First-principles data

crystal; space group; case; method; result
B3PAsSb; Cm; +0.8% uniaxial strain along [100]; r2SCAN meta-GGA; calculated smallest direct gap 1.199 eV
TaCa3N3; Cmcm; -; DFT (PBEsol); "shear modulus (Hill average) 47.28 GPa; Young's modulus (Hill average) 120.0 GPa; Poisson's ratio (Hill average) 0.269; longitudinal speed of sound in a polycrystal 5.540 km/s; transverse speed of sound in a polycrystal 3.114 km/s"